DFT results

tetragonal CoRu intermetallic (P4/mmm), (1 1 0) surface, 3.6-Å-thick slab | PBE (remark: doubtful) | magnetic moment 0.70 μB per atom
tetragonal Mo₂CuAl₅ intermetallic (P4/mmm), Hg_Al (next to 6 Al, 2 Cu and 4 Mo), dopant: Hg, 5% | r²SCAN | a-axis lattice constant 3.760 Å | unit-cell edge length c 8.304 Å | mean distance between the dopant and its 12 nearest neighbours 2.796 Å | volume change per atom 1.311 %
tetragonal zinc cadmium indium oxide ZnCdIn₄O₈ (I4̄m2), Ga_In, on 1 of 8 sublattice sites | SevenNet-l3i5 (machine-learned potential) | energy of substitution -0.51 eV
rock-salt silver chloride (Fm3̄m) | LDA | theoretical smallest direct gap 2.744 eV; vs experimental value: smallest direct gap = 5.15 eV (single crystal, direct transition at zone centre)
MoW3S4Se4, sheet | HSE06@PBE (remark: doubtful) | electron affinity (EA) 3.76 eV
trigonal gallium aluminum phosphide GaAl₂P₃ (P3m1) | WC | theoretical max. energy gap near EF 1.472 eV | theoretical E_LUMO − E_HOMO 1.472 eV
rhombohedral InAlSnGeO₆ (R3) | LDA | electron effective mass m* 0.98 m_e
w-boron nitride, S_N, on 1 of 18 sublattice sites | RPBE | theoretical max. energy gap near EF 4.168 eV | theoretical E_LUMO − E_HOMO 0.000 eV; vs experimental value: undoped BN (hexagonal, P63/mmc): band gap = 6.0 eV (direct)
cubic cesium hexafluorogermanate (Cs₂GeF₆) (Fm3̄m), (1 1 0) surface, 13.0-Å-thick slab | PBEsol | surface energy per unit area 0.18 J m⁻²
diamond cubic Si (Fd-3m) | SevenNet-0 (machine-learned potential) | highest phonon frequency at q = 0 for the cell used in the calculation 416.8 cm-1
Ca3SSe2 (P-6m2), (11-20) surface, 8.2 Å film | PBE | ⟨dNN⟩ 2.794 Å | slab thickness between the outermost nuclei 6.300 Å | minimum atomic pair distance r_min 2.709 Å
MgZn3F8 (Immm), neutral F vacancy (site 1 of 3), 36-atom cell | HSEsol | theoretical max. energy gap near EF 4.213 eV | theoretical E_LUMO − E_HOMO 1.028 eV | net μ_spin per cell 1 Bohr magnetons | highest spin moment of any atom 0.047 Bohr magnetons
monoclinic tantalum tungsten nitride TaWN₂ (0 1 0) surface (Cm), 4.5-Å-thick slab | PBEsol | WF 3.79 eV
orthorhombic GeTiO₄ (1 0 0) surface (Cmmm), 12.8-Å-thick slab | LDA | theoretical smallest direct gap 1.420 eV
Sn2SeS3 (P-3m1), sheet, 2 layers | MACE-MPA-0+D3(BJ) (machine-learned potential) | cleaving energy 0.35 J m⁻²
tetragonal gallium aluminum arsenide GaAl₂As₃ (1 0 0) surface (I4̄m2), 6.0-Å-thick slab | r2SCAN+D3(BJ) | electron affinity (EA) 4.98 eV
monoclinic Al₄GeO₈ (C2/m) | MACE-MPA-0 (machine-learned potential) | K0 169 GPa
WMoSi4, (100) film, about 8 Å thick ({001} on the underlying tetragonal axes), with Ge for the outermost Si | PBE | WF 4.42 eV
orthorhombic GeSc₂SeTe₃ (0 1 0) surface (Imm2), 8.8-Å-thick slab | rev-vdW-DF2 (remark: doubtful: it includes the strain energy of another functional's geometry) | surface energy per unit area 0.48 J m⁻²
orthorhombic antimony sulfoiodide (SbSI) (Pnma), Te_I, on 1 of 8 sublattice sites | PBE+D3(BJ) | a-axis lattice constant 8.430 Å | lattice constant b 4.057 Å | unit-cell edge length c 9.997 Å | mean distance between the dopant and its 2 nearest neighbours 3.009 Å | volume change per atom -1.106 %
rhombohedral BiSnSbTe₄ (R3m), Vac_Te× (next to 3 Bi), periodic cell with 28 atoms | rev-vdW-DF2 | mean radial displacement of the defect's first coordination shell (positive outward) -0.142 Å | maximum atomic displacement in the host lattice 0.167 Å
PdAuSn₂ intermetallic, film with its surfaces parallel to the (101̄0) planes, thickness of about 15 Å, with substitution of the outermost Sn by In | PBE (remark: doubtful) | N(E) within ~0.2 eV of EF 0.383 states/eV per atom
ZnSiS3 (R3m), sheet, 3 layers | PBE+D3(BJ) | theoretical band gap 0.00 eV
trigonal Si₆Sn₃GeC₂ (P3) | PBE0 | theoretical band gap 1.69 eV